At the PBEsol+SOC level, SmCoGe (space group P4/nmm) shows a magnetic moment of 2.00 μB/atom.

At the GGA-PBEsol level, InSmTe₂ (space group R-3m) shows a magnetic moment of 1.39 μB/atom.

At the r²SCAN level, Sc2Mn2CoAl (space group C2/m) shows a magnetic moment of 0.76 μB/atom.

According to DFT-LDA, CaFe2Ni3 (space group P6/mmm) has a magnetic moment of 1.18 μB/atom.

According to r²SCAN, CoLaNi (space group Imma) has a magnetic moment of 0.32 μB/atom.

According to MS1, As₂ErP₂Pd₂Y (space group P4mm) (1/1 SL) (remark: doubtful: the run may have ended in a false, metastable or unconverged electronic or spin state) has a magnetic moment of 0.35 μB/atom.

According to GGA-PBEsol, Os2MnCoSn8 (space group P4212) (2 + 2 superlattice) has a magnetic moment of 0.24 μB/atom.

According to r²SCAN, Fe₇Zr₂ (space group C2/m) has a magnetic moment of 1.66 μB/atom.